DFT results

Compound, Space group, Case, Method, Result
Ti3Mo2Pt, P4/mmm, at a pressure of 2 GPa, TM, density of states within about 0.2 eV of the Fermi energy 0.990 states/eV per atom
ordered Hf0.5Zr0.5Pd2, F-43m, -, vdW-DF, density of states within about 0.2 eV of the Fermi energy 1.087 states/eV per atom
PtCoNi2Si2, P4mm, cell parameters taken from PtPdNi2Si2, rev-vdW-DF2+SOC, density of states within about 0.2 eV of the Fermi energy 0.639 states/eV per atom; maximum local spin moment 0.296 μB; largest orbital moment magnitude on any atom 0.044 μB
MoNi5, Cmmm, at a pressure of 4 GPa, GGA-PBEsol, density of states within about 0.2 eV of the Fermi energy 0.895 states/eV per atom